DFT results

1. NaInSi<sub>2</sub>O<sub>6</sub> pyroxene: r2SCAN+rVV10 theoretical density 4.18 g/cm³, decomposition energy (negative if stable) -35 meV per atom, atomisation energy per atom 5.74 eV atom⁻¹; vs measured: density 4.13 g/cm³ (pyroxene, calculated from X-ray cell)
2. ScTiCu4 (P4/nmm): a learned potential, on a structure that the potential relaxed and DFT didn't MLIP-relaxed volume (no DFT relaxation) 14.24 Å^3/atom, energy of formation ΔE<sub>f</sub> from a machine-learned interatomic potential at the geometry optimized with that potential rather than DFT -0.106 eV atom⁻¹, machine-learned force field energy above the hull of competing phases (MLFF-optimised geometry, not optimised by DFT) 70 meV per atom
3. YNb<sub>2</sub>CN<sub>2</sub> (P-3m1, No. 164): GGA-PBE V/N 12 Å^3/atom
4. Rb<sub>3</sub>MoO<sub>4</sub>(OH) (C2, No. 5): HSE calculated minimum vertical gap between the valence and conduction bands 4.76 eV